- Hf0.5Zr0.5O2:(Sc,P) in the polar Pca2₁ phase, on 3.12% and 3.12% of cation sites respectively, unstressed, one Hf15Zr15ScPO64 special quasi-random structure, single-domain, long axis labelled 1, positive 3 along the polarization relative to the fluorite parent phase: DFT (LDA) (remark: not checked against measurements) piezoelectric stress constant e33 -1.44 C m⁻², piezoelectric stress constant e31 -1.33 C m⁻², piezoelectric stress constant e32 -1.50 C m⁻², piezoelectric stress constant e15 -0.13 C m⁻², piezoelectric stress constant e24 0.72 C m⁻²
- amorphous indium gallium zinc oxide with an atomic ratio of In:Ga:Zn = 1:3:2, defect-free quenched configuration #1: LAK ΔSCF on r2SCAN geometries (remark: such values missed their lab check; a learned potential made the glass) change in mean BE(O 1s) − mean BE(In 3d) vs. crystalline In2O3 0.20 eV, average O 1s − Ga 2p core-level binding energy difference minus that of crystalline β-Ga2O3 -0.24 eV, change in mean BE(O 1s) − mean BE(Zn 2p) vs. crystalline ZnO -0.19 eV
- gaseous CrOBr, name: bromooxochromium: binary-encounter-Bethe (BEB) theory on Hartree-Fock orbitals with an ωB97M-V threshold (remark: not checked against measurements; its ionization threshold is unsure; Hartree-Fock's electronic state may differ from DFT's) k_ion (Maxwellian electrons, kBT = 2 eV) 2.6e-16 m³/s, k_ion (Maxwellian electrons, kBT = 3 eV) 2.1e-15 m³/s, k_ion (Maxwellian electrons, kBT = 5 eV) 1.3e-14 m³/s, k_ion (Maxwellian electrons, kBT = 10 eV) 6.2e-14 m³/s
- isolated neutral V–Nb diatomic system, minimum-energy electronic state among those found: scalar-relativistic r2SCAN highest occupied molecular orbital energy at a separation of 0.6 Å -3.07 eV, highest occupied molecular orbital energy at a separation of 0.7 Å -2.80 eV, highest occupied molecular orbital energy at a separation of 0.8 Å -2.96 eV, highest occupied molecular orbital energy at a separation of 0.9 Å -4.38 eV, highest occupied molecular orbital energy at a separation of 1 Å -5.48 eV, highest occupied molecular orbital energy at a separation of 1.1 Å -4.14 eV
- reaction TaCl4I(g) + e⁻ → TaCl3I⁺(g) + Cl(g) + 2e⁻: r2SCAN-D4//ωB97X-D3(BJ) (remark: not checked against measurements) 0 K thermochemical threshold energy 10.59 eV
- gas-phase dissociation SiMe2Br⁻ → SiMe2⁻ + Br: ωB97M-V//ωB97X-D3(BJ) (remark: not checked against measurements) ΔE_diss(0 K) 4.34 eV
- reaction 3 Al(CH3CH(CH2)CH3)3(g) + Cu(P(CH3)3)Cp(g) → CuAl2(s) + Al(CH3CH(CH2)CH3)2Cp(g) + 7 CH3C(CH2)CH3(g) + P(CH3)3(g) + 7/2 H2(g): optB88-vdW//rev-vdW-DF2 (remark: this method missed its lab check, putting depositions too far uphill) reaction energy (electronic) 3.95 eV, reaction free energy at 200 °C with each gas at 1 bar -2.98 eV, reaction free energy at 300 °C with each gas at 1 bar -4.21 eV, reaction free energy at 400 °C with each gas at 1 bar -5.44 eV
- HfOsSi (Ima2), r2SCAN structure, axes c < a < b: LAK average carrier speed at the Fermi level 4.22 ×10⁵ m/s
- the gas-phase dissociative ionization e⁻ + SiClBrI → SiClBr + I⁺ + 2 e⁻: CCSD(T)//ωB97X-D3(BJ) (remark: not checked against measurements) 0 K thermochemical threshold energy 11.58 eV
- reaction Cu(hfac)* → Cu(CF3C(O)CC(CF3)O)* + H* on Cu(111), hfac: hexafluoroacetylacetonate: optB88-vdW//rev-vdW-DF2 (remark: the same calculation in rev-vdW-DF2 missed its lab check) reaction barrier measured from the adsorbed reactant 2.56 eV
- a 4-atom Nb cluster on monolayer WSe2, lowest form found, unreacted with the surface: rev-vdW-DF2 (remark: the same calculation in r2SCAN+rVV10 missed its lab check; the program warned about an electronic state) energy released per atom on forming the adsorbed cluster from free gas-phase atoms (positive if exothermic) 4.45 eV
- fivefold-coordinated site on the α-AlF3 (01-12) surface, ligand transfer F* + BCl3 → Cl* + BFCl2, which hands Cl to a top Al atom (originally bonded to 5 F), periodic surface cell, 1.92 nm² in area: rev-vdW-DF2//r2SCAN+rVV10 (remark: not checked against measurements) initial-state adsorption energy E_ads (negative values indicate binding) -0.80 eV, ΔE_rxn (separated reactants → adsorbed products, before desorption) -0.34 eV
- TiO2:Sn (rutile, 2 Sn_Ti in 8 f.u.), one special quasirandom structure, relaxed to zero stress, P1, a ≤ b in the ideal rutile setting: DFT (LDA) (remark: the same calculation in PBEsol on the r2SCAN+rVV10 structure missed its lab check) ε∞ along a 6.42, b-axis optical permittivity 6.41, ε∞ along c 7.43
- c-Si, pair made of substitutional silver and interstitial hydrogen, total magnetic moment 1 μB for q = +1 and 2 μB for q = 0: HISS (remark: the spin is unsure; this method missed its lab check) E(+/0) - E_VBM 0.28 eV, E_CBM - E(+/0) 1.14 eV
- AlPt (P213), substrate-free layer, 0.49 nm thick, parallel to the (100) plane, thickness: 4 atomic layers, termination on both faces: Al/Pt cut 0.92 Å above the next Al/Pt layer, temperature: 300 K, current direction: more conductive in-plane <100>: RPBE on rescaled r2SCAN geometries (remark: not checked against measurements) Sharvin conductance per unit width with EF shifted by -0.2 eV 5.64 G₀/nm, Sharvin conductance per unit width with EF shifted by -0.1 eV 5.33 G₀/nm, Sharvin conductance per unit width with EF shifted by +0.1 eV 4.42 G₀/nm, Sharvin conductance per unit width with EF shifted by +0.2 eV 4.50 G₀/nm
- lutetium and niobium co-doped HfO2, monoclinic P21/c polymorph, 6.25% and 6.25% of cation sites respectively, relaxed lattice parameters and positions (zero stress), one Hf28Lu2Nb2O64 SQS, no configurational averaging: DFT-HSE06 mean static k value at fixed strain 17.9, minimum principal value of the static relative permittivity tensor at fixed strain 14.8, second-largest principal static permittivity at constant strain 18.6, largest principal low-frequency dielectric constant, clamped (fixed strain) 20.4